| formula | case | method | remark | 0 K thermochemical threshold energy [eV] |
|---|---|---|---|---|
| gas-phase dissociative electron attachment e⁻ + GaCpCl2 → GaCl2 + Cp⁻ | - | CCSD(T)//ωB97X-D3(BJ) | not checked against measurements | 0.91 |
| gas-phase dissociative ionization e⁻ + CoH(iPr-amd) → Co(iPr-amd)⁺ + H + 2 e⁻ | iPr-amd: N,N'-diisopropylacetamidinato | B2GP-PLYP-D3(BJ)//ωB97X-D3(BJ) | not checked against measurements | 8.87 |
| gas-phase dissociative electron attachment e⁻ + TiCl3(hfac) → TiCl3⁻ + hfac | hfac: hexafluoroacetylacetonato | ωB97M-V//ωB97X-D3(BJ) | not checked against measurements; far from the other functionals | 1.34 |
| gas-phase dissociative ionization e⁻ + FeCp(SiH3)(CO)2 → Fe(SiH3)(CO)2⁺ (rearranged) + Cp + 2 e⁻ | - | ωB97M-V//ωB97X-D3(BJ) | not checked against measurements; the double hybrid and the other functionals disagree; spin-contaminated | 11.24 |
| the gas-phase ion-pair formation e⁻ + WF5(SMe) → WF5⁻ + SMe⁺ (rearranged) + e⁻ | - | B2GP-PLYP-D3(BJ)//ωB97X-D3(BJ) | not checked against measurements | 8.12 |
| the gas-phase dissociative electron attachment e⁻ + NbCl5(thf) → NbCl5⁻ + THF | thf: tetrahydrofuran | PBE0-D3(BJ)//ωB97X-D3(BJ) | not checked against measurements | -2.23 |
| gas-phase dissociative ionization e⁻ + AlCl2(OtBu) → AlCl(OtBu) + Cl⁺ + 2 e⁻ | - | CCSD(T)//ωB97X-D3(BJ) | not checked against measurements | 17.95 |
| gas-phase dissociative ionization e⁻ + CrCpF → CrCp⁺ + F + 2 e⁻ | - | ωB97M-V//ωB97X-D3(BJ) | not checked against measurements | 11.93 |
| gas-phase dissociative electron attachment e⁻ + MnCp(CO)2(N2) → MnCp(CO)(N2)⁻ + CO | - | PBE0-D3(BJ)//ωB97X-D3(BJ) | not checked against measurements; the double hybrid and the other functionals disagree | 0.83 |
| gas-phase dissociative ionization e⁻ + Mg(NEtMe)2 → Mg(NEtMe)⁺ (rearranged) + NEtMe + 2 e⁻ | - | B2GP-PLYP-D3(BJ)//ωB97X-D3(BJ) | not checked against measurements | 9.61 |
| gas-phase dissociative ionization e⁻ + Zr(NMe2)4 → Zr(NMe2)3 + NMe2⁺ (rearranged) + 2 e⁻ | - | PBE0-D3(BJ)//ωB97X-D3(BJ) | not checked against measurements | 9.52 |
| gas-phase ion-pair formation e⁻ + CoCp(C4H6) → CoCp⁻ + 1,3-C4H6⁺ + e⁻ | ligand: butadiene | PBE0-D3(BJ)//ωB97X-D3(BJ) | not checked against measurements; the double hybrid and the other functionals disagree; a structure keeps a stray imaginary mode | 10.20 |